Calculated properties

formula; symmetry; system; functional; remark; result
TiV2Ru(110) surface; F-43m, #216; 4.2 Å slab; LDA; -; density of states within about 0.2 eV of the Fermi level 1.312 states/eV per atom
Ag3CuAl2; P4mm, #99; -; GAM; -; density of states within about 0.2 eV of the Fermi level 0.247 states/eV per atom
Hf2N; Pnnm; (010) surface, 13.6 Å film; MVS; -; density of states within about 0.2 eV of the Fermi level 0.502 states/eV per atom
SrCaAu2Zn2(11-20) surface; P-3m1, #164; 9.0 Å slab; r²SCAN+SOC; -; density of states within about 0.2 eV of the Fermi level 0.515 states/eV per atom
Pd3AuSn; C2/c; (001) surface, 6.9 Å film; OFR2; -; density of states within about 0.2 eV of the Fermi level 0.494 states/eV per atom
Ag7Cu2(100) surface; C2/m, #12; 4.3 Å slab; LDA; doubtful; density of states within about 0.2 eV of the Fermi level 0.342 states/eV per atom
Hf2Zr3N4; P-3m1, #164; -; r²SCAN+SOC; -; density of states within about 0.2 eV of the Fermi level 0.426 states/eV per atom
TiNbMo2N4(11-20) surface; P-6m2, #187; 5.7 Å slab; BEEF-vdW; -; density of states within about 0.2 eV of the Fermi level 0.654 states/eV per atom
V5Pt4Ni(101) surface; P4/mmm, #123; 10.5 Å slab; GGA-PBEsol; -; density of states within about 0.2 eV of the Fermi level 1.287 states/eV per atom
BaPtZnIn(11-20) surface; R3m, #160; 4.5 Å slab; GGA-PBEsol; -; density of states within about 0.2 eV of the Fermi level 0.707 states/eV per atom
EuPd3; Pm-3m; (111) surface, 9.5 Å film; HSEsol; -; "density of states within about 0.2 eV of the Fermi level 0.389 states/eV per atom; spin polarisation near the Fermi level 36.88 %; largest spin moment on one atom 6.933 μB"
Ti3ZnAl(110) surface; Cmcm, #63; 7.6 Å slab; LDA (VWN); -; density of states within about 0.2 eV of the Fermi level 1.209 states/eV per atom